We ran rev-vdW-DF2 on subsurface interstitial Cl under the Ru(10-11) surface (1.5 Cl atoms/nm², most stable site 2.15 to 4.3 Å deep) (remark: this method missed its lab check on pure metals; metastable, as a structure with a displaced host atom lies over 1 eV lower) and found that its Cl absorption energy relative to gas-phase HCl − ½ H₂ (negative = exothermic) is 6.97 eV and its energy difference ΔE with respect to Cl at the surface adsorption site is 8.83 eV.

When the gas-phase dissociation Fe(CO)3(thf) → Fe(CO)2(thf) + CO (thf: tetrahydrofuran) is calculated with PBE0-D3(BJ)//ωB97X-D3(BJ) (remark: not checked against measurements), the bond strength (BDE, 0 K) is 1.50 eV.

We ran r2SCAN on HSE06 geometries on Rh on Ti's site in rutile TiO2 (P42/mnm) (charge +2, spin 3/2, about C2 symmetry, nucleus: O with 3 Ti at 1.94 to 1.99 Å, 3.44 Å from the atom with the most spin, mean of 2 alike) (remark: the ground state is unsure; the sign means little, as η is near 1) and found that its ¹⁷O quadrupole coupling constant is -1.15 MHz.

We ran HSE06-D3(BJ)//r2SCAN+rVV10 on the reaction Si-H* + Co(iPr-amd)2 → Si-Co(iPr-amd)* + HiPr-amd (ligand exchange on a hydrogen-ended surface; iPr-amd = N,N'-diisopropylacetamidinato) on Si(100)-(2×1) with H-Si-Si-H surface dimers (1.18 nm² slab cell) (remark: not checked against measurements; crowded by its periodic images) and found that its activation energy with respect to the adsorbed reactant is 0.69 eV and its energy barrier of the reverse surface reaction, from adsorbed products is 0.92 eV.

We ran r2SCAN+rVV10 on the reaction Si-N + HBr → Si-Br + H-N of one molecule with one Si-N bond in amorphous SiBCN with 8% H (modelled as Si28B24N54C8H10) (at one 1.67 Å bond picked as typical, with the attacked Si bonded to 3 N and 1 C, and the leaving N to 3 Si at angles of 124° and 140° to the bond) (remark: the glass is a bond-switching model; other bonds change too; this glass's gap and easiest reactions may be those of defects; the attacked bond doesn't fully break) and found that its ΔE_ZPE at the TS (vs. free gas + empty glass) is 0.03 eV and its ZPE-corrected minus uncorrected reaction energy (both measured from the free gas and the empty glass) is 0.19 eV.

We ran harmonic transition-state theory on optB88-vdW//rev-vdW-DF2 on the TaCl* → Ta* + Cl* step on Al-terminated Al₃Ta(110) carrying a preadsorbed aluminum density of 17.2 per nm² (simulation cell of 1.4 nm² in the surface plane) (remark: the same calculation in rev-vdW-DF2 missed its lab check on clean surfaces' barriers; the surface itself rearranges; a lower path, on which other bonds change too, may exist) and found that its log₁₀ of the forward rate constant kf (s⁻¹) at 200 °C is -3.1, its log₁₀ of the forward rate constant kf (s⁻¹) at 300 °C is -0.4 and its log₁₀ of the forward rate constant kf (s⁻¹) at 400 °C is 1.5.

When the reaction YCl3* + PMe3(g) → YCl3(PMe3)* at a top Y atom (originally bonded to 5 O) on clean (111) surface of bixbyite Y₂O₃ (lateral cell area of 1.94 nm²) is calculated with ωB97M-V//r2SCAN+rVV10 (remark: not checked against measurements; a state may be metastable), the ΔE of ligand uptake is -0.44 eV.

When In in an interstitial position in tantalum boride (TaB₂) (No. 191) is calculated with PBEsol on r2SCAN geometries (remark: not checked against measurements; it pushes an atom of B off its site), the E_sol(In) vs. bulk In is 12.62 eV.

When Ag at a substitutional site in diamond-cubic Ge (No. 227) (measured cell parameters, net charge -2, electron spin 1/2, defect symmetry close to Cs) is calculated with PBEsol on HSE06 geometries (remark: probably depends on the cell's size; sensitive to the k-mesh), the N↑ − N↓ summed over all Ag atoms is 0.11 electrons and the N↑ − N↓ summed over all Ge atoms is 0.89 electrons.

We ran r2SCAN on r2SCAN+rVV10 geometries on a surface O atom (bonded to 3 La, and to Si of the adsorbate; 0.1 Å below the adsorbate-free surface's top heavy atom) beside reacted SiMe3Cl (split into C3H9Si (on O) and Cl (on La)) on hydroxylated hexagonal La₂O₃(0001) surface at a coverage of 10.0 OH nm⁻² (coverage = 0.83/nm2) (remark: one of several forms of this termination; the surface is metastable, as it has a lower form; other products may be lower; a little less sure, as it converged slowly) and found that its Bader charge of O with the core hole (hole charge included) is -0.91 e.

When gaseous Mo(NtBu)2F2 (name: bis(tert-butylimido)difluoromolybdenum) is calculated with G0W0@ωB97X-D3(BJ)//ωB97X-D3(BJ) (remark: not checked against measurements), the negative of the energy of occupied level 7 relative to vacuum, counted from the highest, degenerate levels grouped is 13.0 eV, the negative of the energy of occupied level 8 relative to vacuum, counted from the highest, degenerate levels grouped is 13.3 eV, the negative of the energy of occupied level 9 relative to vacuum, counted from the highest, degenerate levels grouped is 13.4 eV, the negative of the energy of occupied level 10 relative to vacuum, counted from the highest, degenerate levels grouped is 13.8 eV, the negative of the energy of occupied level 11 relative to vacuum, counted from the highest, degenerate levels grouped is 14.2 eV and the negative of the energy of occupied level 12 relative to vacuum, counted from the highest, degenerate levels grouped is 14.3 eV.

We ran DD-PBE0 on H interstitial in an amorphous Sn-Zn mixed oxide (Sn:Zn = 1:1 by moles of metal) (remark: a learned potential made the glass; not checked against measurements) and found that its SD over samples of ε(+1/-1) (most stable site for each charge, hydride only at q = -1) is 0.08 eV.